First-principles data

formula  system  functional  remark  result
thermal ALD of ruthenium on Ru(0001) with Ru3(CO)12 as the precursor, followed by O2 and then H2  doses: 10 Pa for 2 s then 100 Pa for 10 s then 100 Pa for 10 s, with 5 s purges  a mean-field microkinetic model on optB88-vdW//rev-vdW-DF2 (worse than guessing on published processes)  this model missed its lab check; the model has no sink for the precursor's carbon, so any that stays limits growth  lowest deposition temperature within the ALD window, scanned from 50 to 400 °C 75 °C
thermal AB-cycle ALD of WSi2 (A = WCl6, B = Si2H6) on Si-terminated tetragonal WSi2(112)  doses: 10 Pa for 2 s then 100 Pa for 10 s, with 5 s purges  a mean-field microkinetic model on r2SCAN+rVV10//rev-vdW-DF2 (worse than guessing on published processes)  this model missed its lab check; some by-products' volatility is assumed; saturation is unsure, as dense layers rebuild the surface; a dose's limit may be the assumed depth at some temperatures  lowest deposition temperature within the ALD window, scanned from 50 to 400 °C 400 °C; upper bound of the ALD temperature window, 50–400 °C scan 400 °C
ABC thermal ALD process for Rh on Rh(111) (A = Rh(C2H4)2(acac), B = HI, C = H2)  doses: 10 Pa for 2 s then 100 Pa for 10 s then 100 Pa for 10 s, with 5 s purges, acac: acetylacetonate  a mean-field microkinetic model on rev-vdW-DF2 (worse than guessing on published processes)  this model missed its lab check; the model has no sink for the precursor's carbon, so any that stays limits growth; the precursor may go on decomposing, so the real window may end far lower; the film may be impure; by-products leave only because the model's crowding weakens their binding; the window has gaps  lowest deposition temperature within the ALD window, scanned from 50 to 400 °C 125 °C
Mo-on-Mo(110) thermal ALD (MoH(C5H5)(CO)3 → O3 → H2)  doses: 10 Pa for 2 s then 100 Pa for 10 s then 100 Pa for 10 s, with 5 s purges  a mean-field microkinetic model on RPBE//rev-vdW-DF2 (worse than guessing on published processes)  this model missed its lab check; the model has no sink for the precursor's carbon, so any that stays limits growth; saturation is unsure, as dense layers rebuild the surface; near this end, growth that counts as self-limited may still rise with the dose  lowest deposition temperature within the ALD window, scanned from 50 to 400 °C 325 °C
NiSi2 ALD (thermal, substrate: Si-terminated NiSi2(111), pulse 1: NiCp(allyl), pulse 2: SiH2I2)  doses: 10 Pa for 2 s then 100 Pa for 10 s, with 5 s purges  a mean-field microkinetic model on rev-vdW-DF2 (worse than guessing on published processes)  this model missed its lab check; growth from the precursor alone may be false; the model has no sink for the precursor's carbon, so any that stays limits growth; some by-products' volatility is assumed; rests on which adsorbates are assumed to crowd each other; the precursor may go on decomposing, so the real window may end far lower; the film may be impure  lowest deposition temperature within the ALD window, scanned from 50 to 400 °C 375 °C
thermal ALD of cobalt on Co(0001) with Co(CO)3(NO) as the precursor, followed by NH3 and then H2  doses: 10 Pa for 2 s then 100 Pa for 10 s then 100 Pa for 10 s, with 5 s purges  a mean-field microkinetic model on r2SCAN+rVV10//rev-vdW-DF2 (worse than guessing on published processes)  this model missed its lab check; the model has no sink for the precursor's carbon, so any that stays limits growth  lowest deposition temperature within the ALD window, scanned from 50 to 400 °C 100 °C
thermal ALD of Ir on Ir(211) from Ir(acac)(CO)2, then N2H4  doses: 10 Pa for 2 s then 100 Pa for 10 s, with 5 s purges, acac: acetylacetonate  a mean-field microkinetic model on r2SCAN+rVV10//rev-vdW-DF2 (worse than guessing on published processes)  this model missed its lab check; every site acts as a step edge in the model; the precursor already loosens a ligand as it lands; the model has no sink for the precursor's carbon, so any that stays limits growth  lowest deposition temperature within the ALD window, scanned from 50 to 400 °C 375 °C
thermal Ni2Si ALD with Ni(PF3)4 as the precursor followed by SiHCl3 and then H2 as co-reactants on the Ni-terminated (100) face of δ-Ni2Si (b axis shortest, c axis longest)  doses: 10 Pa for 2 s then 100 Pa for 10 s then 100 Pa for 10 s, with 5 s purges  a mean-field microkinetic model on optB88-vdW//rev-vdW-DF2 (worse than guessing on published processes)  this model missed its lab check; growth from the precursor alone may be false; the window has gaps; near this end, growth that counts as self-limited may still rise with the dose  lowest deposition temperature within the ALD window, scanned from 50 to 400 °C 125 °C; upper bound of the ALD temperature window, 50–400 °C scan 400 °C